At the HSE06 on r2SCAN geometries level, an O atom (bonded to 3 In and 1 Zn; 2.94 Å from the defect) at an O vacancy with one H 2.1 Å away (charge -1; as H on metal; the missing O was bonded to 3 In and 1 Zn; the metals nearest to the vacant site are In at 1.6 Å, In at 1.8 Å, Zn at 2.4 Å, In at 2.8 Å and In at 3.5 Å) in amorphous InGaZnO_x (In/Ga/Zn molar ratio 10/1/1) (remark: such values missed their lab check; a learned potential made the glass; it may ionize in a larger cell; metals trap two of the electrons, and in HSE06 such forms are almost never as stable as charge +1) shows a ¹⁷O quadrupole coupling C_Q (eQV_zz/h) of -3.85 MHz.
At the ωB97M-V/SMD//B3LYP-D4 level, the intermediate in aqueous HO2⁻ oxidation of the Si-Si bond in the Si(SiH3)(OH)2-SiH3 silicon cluster model (no further explicit waters, etchant at 1 mol/L, multistep oxidation; at this point: adduct) shows a Si-Si Wiberg bond order (bond to the leaving group) of 0.85, a net atomic charge of the silicon centre from intrinsic atomic orbitals of 1.16 e and an IAO-derived partial atomic charge on the Si being displaced of 0.29 e.
According to ωB97X-D3(BJ), the vapor-phase conversion of SiH2(CH3)(N(CH3)2) to SiH(CH3)2(N(CH3)2) through ligand exchange with Al(CH3)3 (coproduct AlH(CH3)2) has a length of the new silicon–carbon bond in the first reaction product of 1.88 Å, a first-product Mayer bond order for the newly created Si–C bond of 1.12, a first product's Hirshfeld charge on silicon of 0.39 e, an Al-H distance (new bond, second product) of 1.59 Å, a MBO(Al–H) for the new bond in the second product of 0.94 and a q_Hirshfeld(Al) in product 2 of 0.55 e.
According to HSE06 on r2SCAN geometries, an O atom (bonded to 1 In and 2 Ga; 3.64 Å from the defect) (the lower in coupling of 2 such) at interstitial H (charge -1; as a hydroxyl; nearest metals Ga at 2.2 Å, In at 2.6 Å, Ga at 2.8 Å, Ga at 2.8 Å and Ga at 3.1 Å) in a-InGaO (In:Ga = 1:5) (remark: such values missed their lab check; a learned potential made the glass; metals trap two of the electrons, and in HSE06 such forms are almost never as stable as charge +1; includes a lasting rearrangement of the glass) has a ¹⁷O quadrupole coupling C_Q (eQV_zz/h) of 3.94 MHz.